Formula, Space group, Theory, Remark, Formation energy per atom [eV/atom], experimental value
RbClF, "I4/mmm, tetragonal", TM, -, -1.93, -
cubic perovskite SrTaO3, "Pm-3m, cubic", RPA@r2SCAN, -, -3.08, -
TaSiC2, P-4m2, MS2, doubtful: it includes the strain energy of another functional's geometry, 0.31, -
Ba2PtNi3, "R-3m, rhombohedral", HSE06, -, -0.15, -
PdTe, "P63mc, hexagonal", PBEsol, -, -0.10, PdTe (P63/mmc): formation enthalpy -39 kJ/mol (298 K)
AgAuGa2S8, "P-1, triclinic", r2SCAN+SOC, doubtful: it includes the strain energy of another functional's geometry, -0.21, -
MgIn2GeN4, "I-42m, tetragonal", r2SCAN+D3(BJ), doubtful: it includes the strain energy of another functional's geometry, -0.42, -
Sc3S4, C2/m, PBEsol, -, -2.03, -